{"compound": "amorphous InGaZnO4 with a low mass density of 5.53 g cm⁻³", "system": "Zn atom (bonded to 4 O at 1.84 to 2.03 Å), defect-free, quenched sample 7", "method": "HSE06 on r2SCAN geometries", "remark": "such values missed their lab check; a learned potential made the glass", "quadrupole coupling C_Q of ⁶⁷Zn [MHz]": -31.7}